First-principles data

Formula  Space group  Theory  Conduction-band density-of-states effective mass [m₀]  CB effective density of states at room temperature [per cm³]  Energy separation to the next conduction band of the same spin [eV]  Spin splitting between the conduction band edges [eV]  Hole effective mass m_h* [m₀]  Hole DOS mass m_dh [m₀]
NiRhF₆  P312, no. 149  r2SCAN+U  15  1.5e+21  2.11  1.98  7.2  8.1